Calculated properties

r2SCAN, against HSE06's band edges predicts that a substitutional N impurity at the O site in CaGeO3 wollastonite has a depth of the deepest nitrogen defect level of 2.60 eV and an acceptor level above the VBM of 2.82 eV.